| crystal | space group | case | functional | remark | result |
|---|---|---|---|---|---|
| anti-CdI2-type ditantalum carbide | - | - | WC | - | density of states within about 0.4 eV of the Fermi energy 0.291 states/eV per atom |
| Ni₂CuAl | I4̄m2 | substitutional cobalt on the nickel site (site 1 of 2), sublattice concentration 1/16 | AM05 | - | density of states within about 0.4 eV of the Fermi energy 0.798 states/eV per atom; spin polarisation near the Fermi level -2.62 %; net spin magnetization integrated over the cell 0.310 Bohr magnetons; highest spin magnetic moment among all atomic sites 0.239 Bohr magnetons |
| PdNi₃Ga₃Al | R3 | - | DFT-LDA | - | density of states within about 0.4 eV of the Fermi energy 0.361 states/eV per atom |
| SrCu₂O₃ | Cmmm | substitutional antimony on the copper site, sublattice concentration 1/12 | hybrid DFT (HSE06) | - | density of states within about 0.4 eV of the Fermi energy 0.223 states/eV per atom |
| LiRaAgAs₂ | I4̄m2 | substitutional antimony on the arsenic site, sublattice concentration 1/10 | DFT (r2SCAN) | - | density of states within about 0.4 eV of the Fermi energy 0.183 states/eV per atom |
| Co2AuTe4 | I41/amd | neutral Te-on-Au antisite, 28-atom cell | DFT (r2SCAN) | - | density of states within about 0.4 eV of the Fermi energy 0.354 states/eV per atom |
| PtZn₃ | Pm3̄m | neutral vacancy on the platinum sublattice, calculated in a cell of 32 atoms | hybrid DFT (HSE06) | - | density of states within about 0.4 eV of the Fermi energy 0.257 states/eV per atom |
| Zr₈N₃O₂ | C2/m | - | DFT (PBEsol) | - | density of states within about 0.4 eV of the Fermi energy 0.523 states/eV per atom |
| Y₄FeGa₁₂ | Im3̄m | neutral vacancy on the yttrium sublattice, calculated in a cell of 34 atoms | hybrid DFT (HSE06) | doubtful | density of states within about 0.4 eV of the Fermi energy 0.281 states/eV per atom; net spin magnetization integrated over the cell 5.113 Bohr magnetons |
| NbMn₂S₆ | - | substitutional arsenic on the sulfur site (next to 1 Mn and 2 Nb) in a sheet, sublattice concentration 1/18 | DFT (r2SCAN) | - | density of states within about 0.4 eV of the Fermi energy 0.369 states/eV per atom; spin polarisation near the Fermi level -25.43 %; highest spin magnetic moment among all atomic sites 2.988 Bohr magnetons |
| HfRu₂FeC | P4/mmm | neutral vacancy on the hafnium sublattice, calculated in a cell of 30 atoms | hybrid DFT (HSE06) | - | density of states within about 0.4 eV of the Fermi energy 0.303 states/eV per atom; spin polarisation near the Fermi level -35.76 %; net spin magnetization integrated over the cell 16.21 Bohr magnetons; highest spin magnetic moment among all atomic sites 2.545 Bohr magnetons |
| Hf₁₀VSnSb₄ | C2 | substitutional tantalum on the hafnium site (6-fold site), sublattice concentration 1/20 | hybrid DFT (HSE06) | - | density of states within about 0.4 eV of the Fermi energy 0.567 states/eV per atom |
| HfZr2Ni4Ge2Si2 | Immm | - | DFT (PBEsol) | - | density of states within about 0.4 eV of the Fermi energy 0.403 states/eV per atom; Hill-averaged shear modulus G_H 108.1 GPa; Hill-averaged Young's modulus 269.8 GPa; largest normal-mode wavenumber at the simulation cell's Brillouin-zone center 408.2 cm-1; mixing enthalpy with respect to Immm Zr₃Ni₄Ge₂Si₂ and Immm Hf₃Ni₄Ge₂Si₂ 12.55 meV/atom; Poisson's ratio ν_H in the Hill approximation 0.248 |
| Sc3Ge4 | Cmcm | neutral Ge interstitial, 42-atom cell | DFT-LDA | - | density of states within about 0.4 eV of the Fermi energy 0.376 states/eV per atom |
| MgMoRh₂ | P4/mmm | neutral vacancy on the rhodium sublattice, calculated in a cell of 32 atoms | r²SCAN+SOC | - | density of states within about 0.4 eV of the Fermi energy 0.649 states/eV per atom |
| Ta₃MoS₆Se₂ | Imm2 | neutral selenium self-interstitial, calculated in a cell of 24 atoms | DFT-LDA | - | density of states within about 0.4 eV of the Fermi energy 0.362 states/eV per atom |